When the gas-phase dissociative ionization e⁻ + SiH2(SMe2) → SiH2⁺ + Me2S + 2 e⁻ is calculated with ωB97M-V//ωB97X-D3(BJ) (remark: not checked against measurements), the E_th (thermochemical, 0 K) is 10.13 eV. We ran r2SCAN+rVV10 on a Cl atom (in Cl4Si2; bonded to Si; Cl-Si 2.17 Å) of the adsorbed product of the step N-H* + N-Si(SiCl3)Cl2* → (N)2Si(SiCl3)Cl* + HCl (earlier: Si2Cl6 binds at N-H and loses Cl as HCl; SiCl3 = trichlorosilyl) on β-Si3N4 (0001) facet functionalized with NH2 at 6.0/nm² and NH at 6.0/nm² (at a coverage of 0.67/nm²) (remark: the product may have lower forms) and found that its height above the topmost non-hydrogen atom of the adsorbate-free surface is 3.4 angstrom. We ran ωB97M-V//ωB97X-D3(BJ) on gaseous MnMe(CO)3 (name: tricarbonyl(methyl)manganese) (remark: a ground state's spin is unsure) and found that its spin degeneracy of the electronic ground state is 1. When the gas-phase dissociation MeCHO → CH2CHO + H (parent molecule: acetaldehyde) is calculated with CCSD(T)//ωB97X-D3(BJ) (remark: not checked against measurements), the BDE(0 K) is 4.06 eV.